Simulation summary

Compound & Symmetry & System & Method & Remark & Result \\
\hline
gas-phase reaction of PtCl2(CO)2 with SiH2Cl2 giving the oxidative-addition product PtH(SiHCl2)Cl2(CO)2 & - & - & ωB97X-D3(BJ) & - & Pt Hirshfeld charge (first reactant) 0.33 e; R_Si–H (reacting bond in reactant 2) 1.47 angstrom; MBO(Si–H) for the reacting bond in the second reactant 0.94; q$_{Hirshfeld}$(Si) in reactant 2 0.35 e \\
Si(OEt)4 adsorbed on bare α-quartz SiO2(0001), closed by siloxane bridges & - & coverage 0.70 per nm², intact & r2SCAN+rVV10 & not checked against measurements & E$_{slab}$+ads − E$_{slab}$ − E$_{ads}$,free -0.75 eV \\
gas-phase dissociative ionization e⁻ + AlMeI → AlI + CH3⁺ + 2 e⁻ & - & - & r2SCAN-D4//ωB97X-D3(BJ) & not checked against measurements & thermodynamic threshold (T = 0 K) 11.80 eV \\
monoclinic polymorph of ZrO$_{2}$ (P21/c) with 12.5% overall cation-site Si occupancy built up by filling adjacent cation layers in turn parallel to the bc plane of the polar phase & - & stress-free, Zr28Si4O64 cell & DFT (LDA) & - & mean static dielectric constant at fixed strain 18.8; minimum principal value of the static relative permittivity tensor at fixed strain 15.7; intermediate principal low-frequency dielectric constant at constant strain, ionic plus electronic 19.8; highest principal component of the static clamped-strain permittivity 21.0 \\
Cl substituting for one Rh atom in the outermost plane of stepped Rh(211) & - & Cl relaxes off the site & BEEF-vdW on rescaled rev-vdW-DF2 geometries & the same calculation in rev-vdW-DF2 missed its lab check on pure metals & E$_{f}$(Cl_Rh) vs. HCl(g) − 0.5 H$_{2}$(g) and solid Rh -1.01 eV; segregation energy E$_{seg}$ with respect to the same type of site at a depth of 4.5 Å (negative if this site is favoured) -4.55 eV \\
bare Al(111) & - & surface Al atom (bonded to 9 Al, and to O of the adsorbate; 0.2 Å above the adsorbate-free surface's top heavy atom) beside the adsorbed product of the step MoO2Cl2 → MoO2Cl* + Cl*, coverage 0.91 per nm² & r2SCAN ΔSCF on r2SCAN+rVV10 geometries & its lab check passed, but had no case like this; not fully relaxed in its magnetic state; the product may have lower forms & binding energy E$_{b}$ of the aluminum 2p3/2 level with respect to the Fermi energy after calibration to one experimental line 72.84 eV; Al 2p3/2 core-level shift with respect to the substrate line 0.19 eV; Al 2p3/2 BE shift from the substrate line (initial-state part only) 0.01 eV; screening component of the substrate-referenced aluminum 2p3/2 binding-energy shift 0.18 eV \\
cubic Si & Fd-3m, no. 227 & Si knock-on, bonded to 4 Si, 144-atom cell at 0 K, kicked along [0.83 -0.98 -1], 5° from pointing at a bonded neighbour, on a line that passes 0.2 Å from the Si atom 2.4 Å ahead, one trajectory after a recoil of 14.3 eV & r2SCAN molecular dynamics & - & E$_{pot}$(t = 37.89 fs) − E$_{pot}$(perfect crystal) 6.63 eV; E$_{pot}$(t = 56.49 fs) − E$_{pot}$(perfect crystal) 9.70 eV; E$_{pot}$(t = 82.35 fs) − E$_{pot}$(perfect crystal) 10.50 eV \\
bare anatase TiO2(101) & - & ordered monolayer of the alcohol C12H26O (R-OH → RO* + H*, R = dodecyl, H* on a surface anion), 5.17 molecules per nm², 2 per cell & optB88-vdW on rev-vdW-DF2 geometries & not checked against measurements; protons moved, so the layer isn't quite the equation's product & energy change per molecule on reaction of the gas with the uncoated surface (negative if energy is released) -2.40 eV \\
Pt(111) without adsorbates & - & one impact of a neutral 4 eV Xe atom, incident at 45° from the normal, on a line that passes 1.37 Å from Pt at the top and 0.74 Å from Pt at the top, slab at 0 K, at the moment of the greatest force on the projectile & RPBE on r2SCAN geometries & not checked against measurements; one trajectory, not a mean & potential energy with respect to the substrate at rest and the projectile at infinite separation 2.35 eV \\
O vacancy near the interface of orthorhombic Hf$_{0.5}$Zr$_{0.5}$O$_{2}$(100) on amorphous SiO$_{2}$ & - & 0.6 Å into the amorphous SiO2 from interface 1, at a site bonded to 1 Hf + 1 Si & hybrid DFT (HSE06) & one site in one model & net spin moment of the cell at charge 0 0.00 μ_B; shortest Si-Hf internuclear distance across the vacancy with the defect in charge state 0 4.76 angstrom \\
wurtzite ZnO & P63mc & vacancy of O next to a vacancy of Zn, charge +2, spin 1, about Cs symmetry, nucleus: O with 4 Zn at 1.95 to 1.98 Å, 3.04 Å from the atom with the most spin, mean of 2 alike, the lower in isotropic coupling's size of 2 such & hybrid DFT (HSE06) & - & Fermi contact hyperfine coupling a$_{iso}$ of ¹⁷O -1.85 MHz; anisotropic ¹⁷O hyperfine coupling constant b (A∥ = a + 2b) -2.85 MHz; e²qQ/h for ¹⁷O -0.65 MHz; asymmetry parameter η 0.18; net spin within the atom's Voronoi cell 0.030 electrons; s-orbital spin population in the atom's PAW sphere 0.001 electrons \\
hydroxylated α-Al$_{2}$O$_{3}$(0001) (15.3 bridging OH/nm²) & - & Ti atom (in C9H21O3Ti; bonded to 3 O, and to 3 O of the surface) of the adsorbed product of the step O-H* + Ti(OiPr)4 → O-Ti(OiPr)3* + iPrOH, coverage 0.73 per nm² & r2SCAN on r2SCAN+rVV10 geometries & the product may have lower forms & Bader atomic charge q(Ti) in the electronic ground state 2.31 e; Bader atomic charge q(Ti) in the core-hole final state, hole charge counted 2.08 e; Bader electrons gained by the adsorbate upon core-hole creation (overestimates the charge transfer) 0.46 \\
interstitial H in amorphous In-Ga-Zn oxide (In:Ga:Zn = 5:1:3) & - & charge -1, with H bonded to In at 1.78 Å, Zn at 1.86 Å, and 2.48 Å from the nearest O & DFT (r2SCAN) & a learned potential made the glass; this method's wavenumbers just missed their lab check & harmonic ν$_{max}$ of H 1599 cm-1; Bader charge of H -0.39 e \\
substitutional N at the O site in a-InGaZnO with In:Ga:Zn = 1:2:1 & - & at an O site originally bonded to Ga at 1.86 Å, In at 2.06 Å, In at 2.16 Å, Fermi level at the conduction band minimum, against ½N2 and ½O2 & hybrid DFT (HSE06) & a learned potential made the glass; not checked against measurements, and a related check on crystals missed; one site in one model; may include the glass's own relaxation & defect formation energy, q = +1 5.72 eV; defect formation energy, q = -1 3.93 eV \\
sinoite (N$_{2}$OSi$_{2}$) & - & Fe interstitial ($\mathrm{Fe_{i}}$) & DFT (r2SCAN) & a lower state may be missing & on-site magnetic moment of Fe in the +1 charge state, integrated over the PAW sphere 2.87 μ_B; on-site magnetic moment of Fe in the -1 charge state, integrated over the PAW sphere 1.14 μ_B; on-site magnetic moment of Fe in the -3 charge state, integrated over the PAW sphere 0.57 μ_B \\
elementary step Al(N(CH3)2)Cl2* → N(CH3)2* + AlCl2* on Al3Ti(110) with Al termination & - & - & harmonic transition-state theory on RPBE//rev-vdW-DF2 & - & log10 of the rate constant of the forward reaction in s⁻¹ at 200 °C 4.9; log10 of the rate constant of the forward reaction in s⁻¹ at 300 °C 6.5; log10 of the rate constant of the forward reaction in s⁻¹ at 400 °C 7.5; base-10 logarithm of the per-site reverse rate constant in s⁻¹ at 300 °C and unit coverages 7.5; base-10 logarithm of the reactive sticking coefficient at 300 °C -1.1 \\